compound, method, result
Tl(0001) bonded to polar orthorhombic hafnia-structured HfO₂(110), r²SCAN+rVV10, interfacial distance 2.51 Å
C2/m TaSb2(10-1) on I4/mmm Sr4As2O(001), r²SCAN+rVV10, shortest nearest-neighbor distance across the interface 2.66 Å; interfacial dipole 1.82 eV